Formula & Space group & Case & Method & Remark & Result \\
\hline
CsAl2SbTe2 & No. 115 & - & r²SCAN+rVV10 & - & compression modulus 34 GPa \\
Cs3Al11O18 & No. 11 & - & r²SCAN+rVV10 & - & ρ 4.13 g/cc; formation energy ΔE_cp relative to the most competing phases 44 meV atom⁻¹; cohesive energy per atom 6.09 eV/atom \\
Mg3Co2Sc2O8 & No. 12 & - & hybrid DFT (HSE06) & - & calculated bandgap energy 4.2 eV \\
Cs2Cu3O2Br & P-3m1 & - & r²SCAN+rVV10 & - & volume 27 Å³/atom \\
Bi4Ti9O18 & No. 47 & - & DFT (r2SCAN) & - & calculated bandgap energy 0.0 eV \\
Li3YPt2In2 & No. 160 & - & DFT-PBEsol & - & magnetization M 0.0 Bohr magnetons per atom \\
Nb4KrF22 & No. 2 & - & r²SCAN+rVV10 & - & compression modulus 13 GPa \\
Sc5PbB8Bi & No. 156 & nonmagnetic calculation & r²SCAN+rVV10 & - & volume 13 Å³/atom \\
ordered Ge0.25Si0.75C & No. 186 & (10-10) surface & r²SCAN+rVV10 & may be polar & surface energy 3.2 J/m² \\
CaY10HfON11 & No. 123 & - & r²SCAN+rVV10 & - & ρ 6.22 g/cc; formation energy ΔE_cp relative to the most competing phases 25 meV atom⁻¹; cohesive energy per atom 6.62 eV/atom; density of states at the Fermi level 0.09 per eV per atom \\
Y5Co4Ga3 & No. 6 & - & DFT (r2SCAN) & - & magnetization M 0.0 Bohr magnetons per atom \\
Mg2Pd6B & No. 164 & - & DFT (r2SCAN) & - & ΔH_f -0.5 eV/atom \\
YO & R-3m & - & DFT (r2SCAN) & - & magnetization M 0.0 Bohr magnetons per atom \\
ZnSnF6 & No. 148 & - & TASK & - & calculated offset of the lowest direct gap above the band gap from the TASK meta-GGA 0.00 eV \\
GeMoO5 & No. 63 & - & r²SCAN+U & - & ρ 4.91 g/cc; formation energy ΔE_cp relative to the most competing phases 155 meV atom⁻¹ \\
Bi3CuO6 & No. 10 & - & r²SCAN+U & - & magnetization M 0.0 Bohr magnetons per atom \\